formula & symmetry & case & functional & remark & result \\
\hline
MgY3Sc3Se8 & R-3m & neutral Sc-on-Se antisite (5-fold site), 30-atom cell & DFT-r2SCAN & - & density of states within about 0.4 eV of the Fermi level 0.461 states/eV per atom \\
Ta$_7$MoSi$_4$ & C2 & middle pair & MS0 & - & density of states within about 0.4 eV of the Fermi level 0.602 states/eV per atom \\
YCuAl & P31m & - & DFT-r2SCAN & - & density of states within about 0.4 eV of the Fermi level 0.534 states/eV per atom \\
tetragonal diplatinum silicide & - & Sb substituting for Pt (Sb$_{Pt}$), 6.25% Sb & HSE12s & - & density of states within about 0.4 eV of the Fermi level 0.281 states/eV per atom \\
Sn$_4$As$_3$S & Cmmm & - & AM05 & doubtful: the cell's symmetry or starting geometry may have kept it from a lower structure & density of states within about 0.4 eV of the Fermi level 0.427 states/eV per atom \\
Pd$_5$Au$_2$Cu & Pbam & Ni substituting for Pd (Ni$_{Pd}$) (site 3 of 3), 1 in 20 & r2SCAN+rVV10 & - & density of states within about 0.4 eV of the Fermi level 0.885 states/eV per atom; spin polarisation near the Fermi level -6.48 %; largest spin moment on one atom 1.217 μB \\
ordered Ge$_{2.5}$Si$_{4.5}$C & Pmm2 & neutral Cu interstitial defect (Cu$_{i}$), 32-atom cell & DFT-PBEsol & - & density of states within about 0.4 eV of the Fermi level 0.128 states/eV per atom \\
NbRh$_3$ & Pm$\bar{3}$m & Sn substituting for Nb (Sn$_{Nb}$), 25% Sn & DFT-PBEsol & - & density of states within about 0.4 eV of the Fermi level 0.703 states/eV per atom \\
TiW2Mo4Al & R-3m & - & r2SCAN+SOC & - & density of states within about 0.4 eV of the Fermi level 0.753 states/eV per atom \\
Fe$_4$Al$_3$Si & P4/mmm & In substituting for Al (In$_{Al}$) (14-fold site), 1 in 12 & TM & - & density of states within about 0.4 eV of the Fermi level 0.911 states/eV per atom; spin polarisation near the Fermi level -46.71 %; net spin moment of the cell 6.692 μB; largest spin moment on one atom 0.853 μB \\
In$_3$SbSe$_2$ & I4/mmm & neutral Se-on-Sb antisite defect (Se$_{Sb}$), 30-atom cell & HSE12s & - & density of states within about 0.4 eV of the Fermi level 0.278 states/eV per atom \\
SrMg$_6$La$_5$ & C2/m & neutral Mg-on-La antisite defect (Mg$_{La}$) (site 3 of 3), 24-atom cell & DFT-HSE06 & - & density of states within about 0.4 eV of the Fermi level 0.884 states/eV per atom \\
MgNi$_4$Sb & F$\bar{4}$3m & Ag substituting for Mg (Ag$_{Mg}$), 1 in 4 & revTPSS & - & density of states within about 0.4 eV of the Fermi level 1.009 states/eV per atom \\
Au$_5$In$_6$Sb$_4$ & P1 & Cd substituting for In (Cd$_{In}$) (site 5 of 6), 1 in 12 & DFT-PBEsol & - & density of states within about 0.4 eV of the Fermi level 0.375 states/eV per atom \\
IrO2 & Pa-3 & As substituting for O, 1 in 16 & MVS & - & density of states within about 0.4 eV of the Fermi level 0.593 states/eV per atom \\
4Hb-TaS2 & P63/mmc & - & HISS+SOC & - & density of states within about 0.4 eV of the Fermi level 0.399 states/eV per atom \\
L21 TiCu$_2$Al & - & Ni substituting for Cu (Ni$_{Cu}$), 1 in 16 & optB86b-vdW & - & density of states within about 0.4 eV of the Fermi level 0.440 states/eV per atom \\
FeGa & R$\bar{3}$m & Cd substituting for Ga (Cd$_{Ga}$) (site 1 of 3), 1 in 13 & DFT-PBEsol & - & density of states within about 0.4 eV of the Fermi level 0.743 states/eV per atom; spin polarisation near the Fermi level -33.78 %; net spin moment of the cell 24.35 μB; largest spin moment on one atom 2.165 μB \\
YCu$_2$Ga$_2$ & I4/mmm & Sr substituting for Y (Sr$_{Y}$), 1 in 5 & HISS & doubtful: the average over energy may be far from the value at the Fermi level itself, and can even change the other way & density of states within about 0.4 eV of the Fermi level 0.370 states/eV per atom \\
SrAu4Zn6 & P-6m2 & - & vdW-DF-cx & - & density of states within about 0.4 eV of the Fermi level 0.363 states/eV per atom \\
RuB2 & Pmmn & Si substituting for Ru, 25% Si & HSE12 & - & density of states within about 0.4 eV of the Fermi level 0.212 states/eV per atom \\
Sc$_6$Sn$_2$Si & P31m & Ti substituting for Sc (Ti$_{Sc}$) (12-fold site), 1 in 18 & DFT-HSE06 & - & density of states within about 0.4 eV of the Fermi level 0.660 states/eV per atom; spin polarisation near the Fermi level -5.90 %; net spin moment of the cell 3.999 μB; largest spin moment on one atom 1.425 μB \\
Sc2Pt3Al & R-3m & neutral O interstitial, 24-atom cell & r2SCAN+rVV10 & - & density of states within about 0.4 eV of the Fermi level 0.426 states/eV per atom \\
Ta2InSe2S2 & Cm & - & DFT-r2SCAN & - & density of states within about 0.4 eV of the Fermi level 0.371 states/eV per atom \\